formula	system	functional	remark	+4/+2 transition level above the VBM of bixbyite In2O3 [eV]
near-interfacial (V_O + N) defect in the a-Al2O3/bixbyite In2O3(001) heterostructure	1.2 Å into the amorphous Al2O3 from interface 1	DFT-HSE06	one site in one model; includes a wider rearrangement of the stack; this method missed its lab check	1.86